| formula | symmetry | functional | G_Hill [GPa] | VRH Young's modulus [GPa] | elastic stiffness c11 [GPa] | elastic stiffness c12 [GPa] | elastic stiffness c13 [GPa] | elastic stiffness c33 [GPa] |
|---|---|---|---|---|---|---|---|---|
| MnInAl₂ | I4/mmm | PET-OMat-S (machine-learned potential) | 32.81 | 88.47 | 137.7 | 96.54 | 56.47 | 180.3 |